Compound & Space group & Theory & Result \\
\hline
Mg2TaN3 & C2/c & DFT (r2SCAN) & rms displacement along one axis at 298 K (Mg) 0.071 Å; rms displacement along one axis at 298 K (Ta) 0.055 Å; rms displacement along one axis at 298 K (N) 0.067 Å \\
NbCrBa₂O₆ & P6₃/mmc, no. 194 & r2SCAN+U & rms displacement along one axis at 298 K (Ba) 0.076 Å; rms displacement along one axis at 298 K (Cr) 0.056 Å; rms displacement along one axis at 298 K (Nb) 0.054 Å; rms displacement along one axis at 298 K (O) 0.080 Å \\
NiBa₃Sb₂O₉ & P6₃/mmc, no. 194 & r2SCAN+U & rms displacement along one axis at 298 K (Ba) 0.085 Å; rms displacement along one axis at 298 K (Ni) 0.069 Å; rms displacement along one axis at 298 K (Sb) 0.060 Å; rms displacement along one axis at 298 K (O) 0.097 Å \\
TlPr₂ & Pmmn, no. 59 & DFT (r2SCAN) & rms displacement along one axis at 298 K (Pr) 0.126 Å; rms displacement along one axis at 298 K (Tl) 0.117 Å \\
RhYb & Pm3̄m, no. 221 & DFT (r2SCAN) & rms displacement along one axis at 298 K (Yb) 0.082 Å; rms displacement along one axis at 298 K (Rh) 0.087 Å \\
Cu₂MgNd₂ & P4/mbm, no. 127 & DFT (r2SCAN) & rms displacement along one axis at 298 K (Nd) 0.113 Å; rms displacement along one axis at 298 K (Mg) 0.128 Å; rms displacement along one axis at 298 K (Cu) 0.121 Å \\
BaBAsS₄ & Pnma, no. 62 & r2SCAN+rVV10 & rms displacement along one axis at 298 K (Ba) 0.125 Å; rms displacement along one axis at 298 K (B) 0.114 Å; rms displacement along one axis at 298 K (As) 0.122 Å; rms displacement along one axis at 298 K (S) 0.132 Å \\
InAg₇ & Fm3̄m, no. 225 & DFT (r2SCAN) & rms displacement along one axis at 298 K (Ag) 0.103 Å; rms displacement along one axis at 298 K (In) 0.097 Å \\
Rh₃HfB & Pm3̄m, no. 221 & DFT (r2SCAN) & rms displacement along one axis at 298 K (Hf) 0.069 Å; rms displacement along one axis at 298 K (Rh) 0.071 Å; rms displacement along one axis at 298 K (B) 0.068 Å \\
Gd₂SCl₄ & C2/c, no. 15 & DFT (r2SCAN) & rms displacement along one axis at 298 K (Gd) 0.098 Å; rms displacement along one axis at 298 K (S) 0.095 Å; rms displacement along one axis at 298 K (Cl) 0.124 Å \\
ZnCdS₂ & Pna2₁, no. 33 & DFT (r2SCAN) & rms displacement along one axis at 298 K (Cd) 0.121 Å; rms displacement along one axis at 298 K (Zn) 0.111 Å; rms displacement along one axis at 298 K (S) 0.103 Å \\
SnZrO₄ & I4̄m2, no. 119 & DFT (r2SCAN) & rms displacement along one axis at 298 K (Zr) 0.063 Å; rms displacement along one axis at 298 K (Sn) 0.061 Å; rms displacement along one axis at 298 K (O) 0.087 Å \\
MnNiO₂F₂ & P2/c, no. 13 & r2SCAN+U & rms displacement along one axis at 298 K (Ni) 0.065 Å; rms displacement along one axis at 298 K (Mn) 0.057 Å; rms displacement along one axis at 298 K (O) 0.072 Å; rms displacement along one axis at 298 K (F) 0.082 Å \\
TiNiCa₃O₆ & R3̄c, no. 167 & r2SCAN+U & rms displacement along one axis at 298 K (Ca) 0.078 Å; rms displacement along one axis at 298 K (Ni) 0.086 Å; rms displacement along one axis at 298 K (Ti) 0.067 Å; rms displacement along one axis at 298 K (O) 0.086 Å \\
Co₃Ni₂O₈ & P1̄, no. 2 & r2SCAN+U & rms displacement along one axis at 298 K (Ni) 0.062 Å; rms displacement along one axis at 298 K (Co) 0.053 Å; rms displacement along one axis at 298 K (O) 0.066 Å \\
GaAgLa₂Se₅ & Cmc2₁, no. 36 & r2SCAN+rVV10 & rms displacement along one axis at 298 K (Ag) 0.163 Å; rms displacement along one axis at 298 K (La) 0.099 Å; rms displacement along one axis at 298 K (Ga) 0.102 Å; rms displacement along one axis at 298 K (Se) 0.101 Å \\
Y₃ONTe₂ & Pnma, no. 62 & DFT (r2SCAN) & rms displacement along one axis at 298 K (Y) 0.084 Å; rms displacement along one axis at 298 K (O) 0.085 Å; rms displacement along one axis at 298 K (N) 0.085 Å; rms displacement along one axis at 298 K (Te) 0.096 Å \\
Bi₂SrO₄ & C2/m, no. 12 & r2SCAN+rVV10 & rms displacement along one axis at 298 K (Sr) 0.103 Å; rms displacement along one axis at 298 K (Bi) 0.098 Å; rms displacement along one axis at 298 K (O) 0.122 Å \\
RbCrS₂O₈ & P3̄, no. 147 & r2SCAN+U & rms displacement along one axis at 298 K (Rb) 0.141 Å; rms displacement along one axis at 298 K (Cr) 0.078 Å; rms displacement along one axis at 298 K (S) 0.080 Å; rms displacement along one axis at 298 K (O) 0.109 Å \\
HoRbSe₂ & R3̄m, no. 166 & r2SCAN+rVV10 & rms displacement along one axis at 298 K (Rb) 0.126 Å; rms displacement along one axis at 298 K (Ho) 0.091 Å; rms displacement along one axis at 298 K (Se) 0.094 Å \\
NdOsSi3 & I4mm & DFT (r2SCAN) & rms displacement along one axis at 298 K (Nd) 0.073 Å; rms displacement along one axis at 298 K (Os) 0.058 Å; rms displacement along one axis at 298 K (Si) 0.088 Å \\
TiHfN₂ & I4₁/amd, no. 141 & DFT (r2SCAN) & rms displacement along one axis at 298 K (Hf) 0.050 Å; rms displacement along one axis at 298 K (Ti) 0.068 Å; rms displacement along one axis at 298 K (N) 0.060 Å \\
KBa4Sb3O & I4/mcm & r2SCAN+rVV10 & rms displacement along one axis at 298 K (K) 0.171 Å; rms displacement along one axis at 298 K (Ba) 0.114 Å; rms displacement along one axis at 298 K (Sb) 0.113 Å; rms displacement along one axis at 298 K (O) 0.120 Å \\
SrLiP & P6₃/mmc, no. 194 & DFT (r2SCAN) & rms displacement along one axis at 298 K (Li) 0.131 Å; rms displacement along one axis at 298 K (Sr) 0.100 Å; rms displacement along one axis at 298 K (P) 0.093 Å \\
B19 PtV & - & DFT (r2SCAN) & rms displacement along one axis at 298 K (V) 0.063 Å; rms displacement along one axis at 298 K (Pt) 0.056 Å \\
MnCrO4 & Cmcm & r2SCAN+U & rms displacement along one axis at 298 K (Mn) 0.087 Å; rms displacement along one axis at 298 K (Cr) 0.077 Å; rms displacement along one axis at 298 K (O) 0.101 Å \\
Ca3Si2O7 & P21/c & DFT (r2SCAN) & rms displacement along one axis at 298 K (Ca) 0.086 Å; rms displacement along one axis at 298 K (Si) 0.069 Å; rms displacement along one axis at 298 K (O) 0.094 Å \\
In₅AgS₈ & P4̄2m, no. 111 & r2SCAN+rVV10 & rms displacement along one axis at 298 K (Ag) 0.190 Å; rms displacement along one axis at 298 K (In) 0.119 Å; rms displacement along one axis at 298 K (S) 0.124 Å \\
Ca2ThSi8O20 & I422 & DFT (r2SCAN) & rms displacement along one axis at 298 K (Ca) 0.095 Å; rms displacement along one axis at 298 K (Th) 0.064 Å; rms displacement along one axis at 298 K (Si) 0.073 Å; rms displacement along one axis at 298 K (O) 0.115 Å \\
Li₃GaN₂ (lithium gallium nitride) & Ia3̄, no. 206 & DFT (r2SCAN) & rms displacement along one axis at 298 K (Li) 0.096 Å; rms displacement along one axis at 298 K (Ga) 0.061 Å; rms displacement along one axis at 298 K (N) 0.069 Å \\
Ba₇AgB₆O₁₈ & P1̄, no. 2 & DFT (r2SCAN) & rms displacement along one axis at 298 K (Ag) 0.083 Å; rms displacement along one axis at 298 K (Ba) 0.107 Å; rms displacement along one axis at 298 K (B) 0.099 Å; rms displacement along one axis at 298 K (O) 0.119 Å \\
Y₂Si₂O₇ (yttrium pyrosilicate) & P2₁/m, no. 11 & DFT (r2SCAN) & rms displacement along one axis at 298 K (Y) 0.068 Å; rms displacement along one axis at 298 K (Si) 0.064 Å; rms displacement along one axis at 298 K (O) 0.084 Å \\